First-principles data

Compound, Case, Method, Remark, Result
bare Si(001)-2×1, "band of the antisymmetric Si-Cl stretch of Cl bonded to Si (one mode per cell) at the reacting site after the step SiH2Cl2(g) → SiHCl2* + H* (at the two atoms of one dimer (bare Si and bare Si)), cell covering 2.4 square nanometres", r2SCAN+rVV10, the product may have lower forms, harmonic frequency 565 cm^-1
a-SiO2 with 4.1 surface OH sites per nm², "band of the skeletal bend at N bonded to two C and Hf (mixed with the skeletal bend at Hf bonded to two N and two O; 2 modes per cell) at the reacting site after the step O-H* + O-Hf(NEtMe)3* → (O)2Hf(NEtMe)2* + HNEtMe (earlier: Hf(NEtMe)4 binds at O-H and loses NEtMe as HNEtMe), cell covering 1.5 square nanometres", r2SCAN+rVV10, "such values missed their lab check in r2SCAN+rVV10; one small patch, and a learned potential made the glass; the product may have lower forms", intensity-weighted band centre (harmonic) 431 cm^-1; harmonic wavenumber with deuterium substituted for hydrogen 389 cm^-1